Compound; Symmetry; Theory; Formation energy [eV per atom]; expt.
Zn2MoO4(TeO3); P21; PBE0; -1.58; -
calomel (HgCl); -; r²SCAN; -0.69; formation enthalpy -265.4 kJ/mol for Hg2Cl2 (298 K)
TmAu2; I4/mmm; vdW-DF-cx; -0.93; -
perovskite RbMnF3; Pm-3m; r2SCAN0; -3.19; -